DFT results

HSE06 gives In on Si's site next to interstitial C in diamond cubic Si (Fd-3m) (charge 0, spin 1/2, about Cs symmetry, nucleus: Si with 1 C at 1.80 Å, 3 Si at 2.33 to 2.48 Å and 1 In at 3.02 Å, 1.8 Å from the atom with the most spin) (remark: sensitive to the k-mesh; rough, as it's sensitive to the k-mesh; the isotropic part lacks core polarization) an eigenvalue of A(²⁹Si) closest to zero of 34.4 MHz, a ²⁹Si hyperfine parameter A2 (principal values ordered by magnitude) of 37.8 MHz and a largest-magnitude principal value of the ²⁹Si hyperfine tensor of 37.9 MHz.
HSE06 predicts that C_Si–Ge_Si in α-quartz O₂Si (charge +1, spin 1/2, about C1 symmetry, nucleus: Si with 4 O at 1.61 Å, 4.12 Å from the atom with the most spin) (remark: the isotropic part lacks core polarization) has an eigenvalue of A(²⁹Si) closest to zero of -0.36 MHz, a ²⁹Si hyperfine parameter A2 (principal values ordered by magnitude) of -0.40 MHz and a largest-magnitude principal value of the ²⁹Si hyperfine tensor of -1.36 MHz.
HSE06 predicts that a Feᵢ center in β-N₄Si₃ (charge +2, spin 2, about Ci symmetry, nucleus: Si with 4 N at 1.72 to 1.78 Å, 3.47 Å from the atom with the most spin, mean of 2 alike, the 2nd highest in isotropic coupling's size of 3 such) (remark: the isotropic part lacks core polarization) has an eigenvalue of A(²⁹Si) closest to zero of -0.07 MHz, a ²⁹Si hyperfine parameter A2 (principal values ordered by magnitude) of 0.08 MHz and a largest-magnitude principal value of the ²⁹Si hyperfine tensor of -1.08 MHz.
HSE06 gives Hᵢ–Hᵢ in 4H-CSi (4H polytype, charge -1, spin 1/2, about C1 symmetry, nucleus: Si with 1 H at 1.81 Å and 4 C at 1.89 to 1.94 Å, 3.88 Å from the atom with the most spin) (remark: this charge is never the stable one; the isotropic part lacks core polarization) an eigenvalue of A(²⁹Si) closest to zero of -58.9 MHz, a ²⁹Si hyperfine parameter A2 (principal values ordered by magnitude) of -59.7 MHz and a largest-magnitude principal value of the ²⁹Si hyperfine tensor of -72.9 MHz.
HSE06 predicts that B_Si–Hᵢ in sinoite (N₂OSi₂) (charge -1, spin 1/2, about C1 symmetry, nucleus: Si with 1 O at 1.63 Å and 3 N at 1.72 to 1.73 Å, 2.84 Å from the atom with the most spin) (remark: this charge is never the stable one; the isotropic part lacks core polarization) has an eigenvalue of A(²⁹Si) closest to zero of -1.27 MHz, a ²⁹Si hyperfine parameter A2 (principal values ordered by magnitude) of -1.33 MHz and a largest-magnitude principal value of the ²⁹Si hyperfine tensor of -2.85 MHz.